Crystal  Symmetry  System  Functional  Remark  Isotropic ⁹¹Zr hyperfine coupling a [MHz]
ZrSiO4  I41/amd  vacancy of Zr, charge -1, spin 1/2, about C1 symmetry, nucleus: Zr with 8 O at 1.98 to 2.38 Å, 2.38 Å from the atom with the most spin  PBEsol on HSE06 geometries  this charge is never the stable one; the state is in doubt; the isotropic part is numerically unsure by about 3 MHz; the isotropic part lacks core polarization  6.19
monoclinic zirconium dioxide  -  Cr substitutional on Zr (Cr<sub>Zr</sub>), charge -1, spin 3/2, about C1 symmetry, nucleus: Zr with 7 O at 2.05 to 2.27 Å, 3.12 Å from the atom with the most spin  r2SCAN on HSE06 geometries  hardly checked against measurements for such a metal; the isotropic part is numerically unsure by about 3 MHz; the isotropic part lacks core polarization; in a test radical the isotropic part was over 25% off the all-electron value  -3.62
ordered Hf<sub>0.5</sub>Zr<sub>0.5</sub>O<sub>2</sub>  Pc  complex of a C substitutional on O and a C substitutional on O (C<sub>O</sub>–C<sub>O</sub>), polar orthorhombic phase, Hf and Zr in alternate (001) planes, charge +1, spin 1/2, on the O site with 2 Hf and 2 Zr at a mean 2.19 Å and the O site with 2 Hf and 2 Zr at a mean 2.19 Å, about C1 symmetry, nucleus: Zr with 5 O at 2.04 to 2.25 Å and 2 C at 2.24 to 2.27 Å, 2.24 Å from the atom with the most spin  HSE  hardly checked against measurements for such a metal; this charge is never the stable one; much of the isotropic part may be the PAW potential's error; the isotropic part is numerically unsure by about 3 MHz; the orbital term is left out, and may be large; the isotropic part lacks core polarization  31.2
monoclinic hafnia  P2<sub>1</sub>/c  complex of a Zr substitutional on Hf and a La substitutional on Hf (Zr<sub>Hf</sub>–La<sub>Hf</sub>), charge 0, spin 1/2, about C1 symmetry, nucleus: Zr with 7 O at 1.97 to 2.27 Å, part of the defect, 3.89 Å from the atom with the most spin  PBEsol on HSE06 geometries  the isotropic part is numerically unsure by about 3 MHz; the isotropic part lacks core polarization  0.18